compound  space group  system  method  result
ScCo2NiC  P4/mmm  neutral C_Ni center, 30-atom cell  optB88-vdW  electronic DOS in a window of about ±0.4 eV centered on the Fermi energy 0.633 states/eV per atom
Ti3Si5C8  R3m  Ge substituting for Si (site 1 of 5), 5% Ge  hybrid DFT (HSE06)  lattice parameter a 3.153 Å; c lattice constant 63.06 Å; ⟨d⟩ from the doped site to its 4 NNs 1.975 Å; atomic volume change ΔΩ/Ω_0 0.441 %
(100)-oriented MnPd10 surface  C2/m  13.4 Å film  AM05  electronic DOS in a window of about ±0.2 eV centered on the Fermi energy 1.634 states/eV per atom; spin polarisation near the Fermi level 2.77 %; largest atomic spin magnetic moment 4.007 μB
Ti4Cu3O12  Im-3  neutral O_i center, 38-atom cell  DFT (r2SCAN)  largest atomic shift in the host crystal 0.934 Å